First-principles data

Compound; System; Method; Remark; Transition-state energy relative to that on the clean surface, both referenced to the gas phase [eV]
reaction Ru(EtCp)(dmpd)* → Ru(EtCp)* + dmpd* on Ru(10-15) precovered with 1.2 (EtCp) per nm²; 1.69 nm² cell, dmpd: 2,4-dimethylpentadienyl; optB88-vdW//rev-vdW-DF2; "the same calculation in rev-vdW-DF2 missed its lab check on clean surfaces' barriers; the clean surface was searched harder than the layer"; 0.21